Simulation summary

At the LAK with a full core hole on r2SCAN geometries level, an O atom (neighbours Ga at 1.90 Å (which has 4 O), Ga at 1.91 Å (4 O), Zn at 1.95 Å (4 O), Zn at 2.27 Å (4 O); 1.59 Å from the defect) at an O vacancy (charge +2; the missing O was bonded to 1 In, 1 Ga and 2 Zn; nearest metals Zn at 2.1 Å, Zn at 2.3 Å, Ga at 2.3 Å, In at 2.6 Å and Ga at 2.9 Å) in amorphous In-Ga-Zn oxide (In:Ga:Zn = 1:1:4) (remark: such values missed their lab check; a learned potential made the glass) shows an O K-edge NEXAFS onset shift referenced to the same atom without the defect of 0.41 eV and a shift of the intensity-weighted mean energy of the O K-edge absorption vs. the same atom with the defect absent of -0.39 eV.
At the HSE06 on r2SCAN geometries level, AlSb (F-43m) with Se on 3.12% of the Sb sites (5.4×10²⁰ cm⁻³) (periodic array of neutral dopants, at the undoped r2SCAN+rVV10 lattice, no spin-orbit coupling) (remark: not checked against measurements; its carriers are neither clearly free nor bound; the conduction band edge is ill-defined) shows a doping-induced energy shift of the bottom level of the split CB edge manifold of -0.151 eV, a spectral weight of the lowest level formed by splitting of the conduction band edge E_c of 42 %, a conduction band edge shift ΔE_c on doping (second-lowest split level) of 0.059 eV and a CB-edge spectral weight in the 2nd-lowest split level of 56 %.
At the rev-vdW-DF2 level, Mn_Pt in free-standing monolayer 1T-PtSe2 (remark: not checked against measurements) shows a formation energy when neutral (from α-Mn and fcc Pt) of -0.02 eV.
According to r2SCAN+rVV10, a 2-atom Bi nanocluster on the (0001) face of 4H-SiC, with one hydrogen atom bound to each outermost silicon atom (unreacted with the surface) (remark: this method missed its lab check) has an E_upright/heaped − E_flat of 0.06 eV.
At the HSE06 on r2SCAN+rVV10 geometries level, tetragonal ZrO2 (P42/nmc) (clamped to the polar phase's (101) plane at +2% biaxial strain, in its own lowest orientation) (remark: not checked against measurements) shows an offset of the highest occupied level from that of the polar Pca2_1 film, aligned at the anions of -0.20 eV and a ΔE_CBM vs polar Pca21 film (anion alignment) of -0.07 eV.
According to r2SCAN on r2SCAN+rVV10 geometries, a C atom (bonded to 3 H and C) of adsorbed Pt(MeCp)Me3 (with a ligand detached from its metal) on bare AlN(10-10) surface (coverage 1.08 per nm²) (remark: partly dissociated, with a bond stretched by over 18%) has a ground-state Bader charge of C of 0.01 e, a Bader atomic charge q(C) in the core-hole final state, hole charge counted of -1.15 e and a Bader electrons gained by the adsorbate upon core-hole creation (overestimates the charge transfer) of 0.16.
At the DFT (PBEsol) level, ZrC (Fm-3m) (in tension along [111], other stresses relaxed) shows a true stress at 15% tensile strain of 51.3 GPa.
At the RPBE level, an O vacancy near the SiO2/strained-Si0.75Ge0.25(110) interface, strain set by Si (0.1 Å into the Si0.75Ge0.25 from interface 1, total charge 0, reaction: Si-Si + H2 → Si-H + H-Si) (remark: one path at one site in one model; not checked against measurements) shows a barrier for the forward reaction of 2.22 eV, an E_TS − E_FS of 2.33 eV and a reaction energy, ΔE of -0.11 eV.